amorphous oxide with a metal composition of In:Ga:Zn = 1:4:1, Ga atom (with a share of the trapped electrons; neighbours O at 1.89, 1.94 and 1.95 Å; nearest metal Ga at 2.60 Å; 2.54 Å from the defect) at interstitial H (charge -1; as a hydroxyl; nearest metals Ga at 2.4 Å, Ga at 2.4 Å, Ga at 2.5 Å, In at 2.6 Å and Ga at 2.8 Å) by r²SCAN ΔSCF (remark: not checked against measurements; a learned potential made the glass; metals trap two of the electrons, and in HSE06 such forms are almost never as stable as charge +1; includes a lasting rearrangement of the glass; without the cell's charged background, about 0.2 eV higher per unit of positive charge) => core-level Ga 2p binding-energy shift (relative to its element's mean in the defect-free film) -0.20 eV